Q: What does DFT (r2SCAN) give for Ti3CuAl3Ge2 (P-62m, No. 189)?
A: The average Ti Bader charge is 1.23 e, the average Cu Bader charge is -3.06 e, the average Al Bader charge is 1.39 e and the average Ge Bader charge is -2.40 e.

Task: estimate the DFT (r2SCAN) result for BaCaZn2In2 (P-3m1, No. 164).
Answer: average Ba Bader charge 1.24 e, average Ca Bader charge 1.33 e, average Zn Bader charge -0.55 e and average In Bader charge -0.74 e

Task: estimate the DFT (r2SCAN) result for Al4(PO4)3(OH)3 (C2/c).
Answer: average Al Bader charge 2.62 e, average H Bader charge 0.62 e, average P Bader charge 3.94 e and average O Bader charge -1.61 e

Q: What does DFT (r2SCAN) give for LaSc2Mg (P4mm, No. 99)?
A: The average La Bader charge is 0.13 e and the average Mg Bader charge is -0.50 e.

Q: What does DFT (r2SCAN) give for BaRhIrGa2 (I-4m2, No. 119)?
A: The average Ba Bader charge is 1.30 e, the average Rh Bader charge is -0.64 e, the average Ir Bader charge is -1.04 e and the average Ga Bader charge is 0.19 e.

Q: What does DFT (r2SCAN) give for Y3MgAu2 (P4/mmm, No. 123)?
A: The average Y Bader charge is 1.53 e, the average Mg Bader charge is -0.59 e and the average Au Bader charge is -2.00 e.

Task: estimate the r2SCAN+rVV10 result for C2PCl9 (R-3m, No. 166).
Answer: average C Bader charge 0.17 e, average P Bader charge 2.14 e and average Cl Bader charge -0.28 e

Task: estimate the DFT (r2SCAN) result for Sc5PdPt4 (P4/mmm, No. 123).
Answer: average Sc Bader charge 1.67 e, average Pd Bader charge -1.49 e and average Pt Bader charge -1.71 e

Task: estimate the DFT (r2SCAN) result for LiCuCdF6 (P-31c, No. 163).
Answer: average Li Bader charge 0.92 e, average Cu Bader charge 1.76 e, average Cd Bader charge 1.57 e and average F Bader charge -0.71 e

Q: What does DFT (r2SCAN) give for CrRh6Al (P4/mmm)?
A: The average Cr Bader charge is 1.04 e, the average Rh Bader charge is -0.51 e and the average Al Bader charge is 2.03 e.

Q: What does DFT (r2SCAN) give for PtGa (Pnma, No. 62)?
A: The average Pt Bader charge is -0.82 e and the average Ga Bader charge is 0.82 e.

Q: What does DFT (r2SCAN) give for Lu3Mg2MnS8 (R-3m)?
A: The average Lu Bader charge is 2.00 e, the average Mg Bader charge is 1.69 e, the average Mn Bader charge is 1.38 e and the average S Bader charge is -1.34 e.

Q: What does r2SCAN+rVV10 give for CsCaGaTe3 (Cmcm, No. 63)?
A: The average Cs Bader charge is 0.79 e, the average Ca Bader charge is 1.46 e, the average Ga Bader charge is 0.66 e and the average Te Bader charge is -0.97 e.

Q: What does r2SCAN+rVV10 give for AlI2Cl (Cm)?
A: The average Al Bader charge is 2.26 e, the average I Bader charge is -0.72 e and the average Cl Bader charge is -0.83 e.

Q: What does DFT (r2SCAN) give for La2CuSiN (P21/m, No. 11)?
A: The average La Bader charge is 1.63 e, the average Cu Bader charge is -0.29 e, the average Si Bader charge is -1.27 e and the average N Bader charge is -1.69 e.

Task: estimate the DFT (r2SCAN) result for Sc4PdAg (F-43m, No. 216).
Answer: average Sc Bader charge 1.25 e, average Pd Bader charge -2.51 e and average Ag Bader charge -1.89 e

Task: estimate the DFT (r2SCAN) result for SrReN3 (C2/c, No. 15).
Answer: average Sr Bader charge 1.60 e, average Re Bader charge 2.30 e and average N Bader charge -1.30 e

Q: What does DFT (r2SCAN) give for Hf4CuSi (P4/mcc, No. 124)?
A: The average Hf Bader charge is 0.78 e, the average Cu Bader charge is -1.42 e and the average Si Bader charge is -1.69 e.

Q: What does DFT (r2SCAN) give for Sr3Ge3Si (C2/m, No. 12)?
A: The average Sr Bader charge is 1.31 e, the average Ge Bader charge is -1.13 e and the average Si Bader charge is -0.54 e.

Q: What does DFT (r2SCAN) give for Cs3CaCd2F9 (P-3m1, No. 164)?
A: The average Cs Bader charge is 0.91 e, the average Ca Bader charge is 1.67 e, the average Cd Bader charge is 1.49 e and the average F Bader charge is -0.82 e.

Q: What does DFT (r2SCAN) give for La5RuGe2 (Pbam, No. 55)?
A: The average La Bader charge is 1.14 e, the average Ru Bader charge is -1.91 e and the average Ge Bader charge is -1.89 e.

Task: estimate the DFT (r2SCAN) result for BaNi2Si2 (Cmcm, No. 63).
Answer: average Ba Bader charge 1.28 e, average Ni Bader charge -0.60 e and average Si Bader charge -0.04 e

Q: What does DFT (r2SCAN) give for Ta2V3Ge (P63/mmc, No. 194)?
A: The average Ta Bader charge is 0.40 e, the average V Bader charge is 0.17 e and the average Ge Bader charge is -1.29 e.

Task: estimate the r2SCAN+U result for Mn2InO5 (Pbam, No. 55).
Answer: average Mn Bader charge 1.93 e, average In Bader charge 2.01 e and average O Bader charge -1.17 e